Simulation summary

A sheet of AlIn<sub>4</sub>GaTe<sub>3</sub>Se<sub>3</sub> was studied in DFT (PBE) (remark: doubtful), where its conduction band minimum below the vacuum level equals 3.96 eV.